Calculated properties

Q: What does r²SCAN give for an O atom (bonded to 3 In; 2.62 Å from the defect) at interstitial H (charge +1; as a hydroxyl; nearest metals Ga at 2.5 Å, In at 2.7 Å, In at 2.8 Å, Ga at 3.1 Å and In at 3.1 Å) in InGaZnO₄ in the amorphous phase (remark: not checked against measurements; a learned potential made the glass; without the cell's charged background, about 0.2 eV higher per unit of positive charge; with the core hole its sign may differ)?
A: The initial-state O 1s binding-energy shift (relative to its element's mean in the defect-free film) is -0.37 eV and the initial-state O 1s binding-energy shift (relative to the same atom without the defect) is 0.16 eV.